According to HSE06, a freestanding sheet of BiInSe2Te in R3m, No. 160 (3 layers) (remark: doubtful) has an ionization potential of 5.69 eV. At the HSE06 level, the (11-20) surface of Pb2TeS in R-3m (6.5 Å film) shows a calculated smallest direct gap of 0.586 eV. According to PBEsol, a (10-10) surface slab of MnSb (about 10 Å thick, with As for the outermost Sb) has a mean distance to the nearest neighbour of 2.598 Å, a height between the outermost atoms of 8.564 Å and a distance from a replaced site to the nearest atom of the rest of the film of 2.516 Å. According to r2SCAN, InGaAs2 in P3m1 (remark: doubtful: the cell and its end members may not have kept one structure) has an energy of mixing from InAs and GaAs in the P63mc structure of 34.87 meV/atom. At the PBE+D3(BJ) level, Cd3Br2Cl4 in P-1, No. 2 shows a mean electronic relative permittivity of 3.666 and a long-wavelength refractive index (mean over directions) of 1.915. At the r2SCAN level, Cs2TeBr3Cl3 in Fmm2, No. 42 (remark: doubtful: it includes the strain energy of another functional's geometry) shows an energy of mixing from Cs2TeCl6 and Cs2TeBr6 in the Fm-3m structure of 3.767 meV/atom. According to PBEsol, vanadium substituting for Hf in a sheet of HfSe2 (1 in 12) (remark: doubtful: the moment doesn't fit the electron count, so bands are partly filled on this k-mesh) has a net spin moment of the cell of 1.595 μB and a largest spin moment on one atom of 1.390 μB. According to PBEsol+D3(BJ), a (110)-oriented surface of chalcopyrite AgAlTe2 (11.0 Å film) has a calculated band gap of 1.38 eV. Experiment gives bulk AgAlTe2 (I-42d) a band gap of 2.27 eV. At the PBEsol level, the (010) surface of HfMoAs2 in Imm2 (5.3 Å film) shows a work function of 4.45 eV. At the LDA level, a neutral Ge monovacancy (VGe) (site 2 of 3) in ordered Ge1.5Si1.5N4 in Pm, No. 6 (28-atom cell) shows a mean outward shift of the defect site's first shell of neighbours of -0.019 Å and a largest shift of a host atom of 0.203 Å. According to HSE06, the (100) surface of rutile GeO2 in P42/mnm (11.2 Å film) has an electron affinity of 6.20 eV. At the LDA level, the (100) surface of LaAuSb2 in P4/nmm (6.6 Å film) shows a work function of 4.19 eV.